Crystal; Space group; Method; Calculated band gap [eV]
Al2GeO5; Cmcm; sX-LDA; 5.9